DFT results

1. GdLu2H3O3 (P-6): HSE06 enthalpy of formation -2.32 eV per atom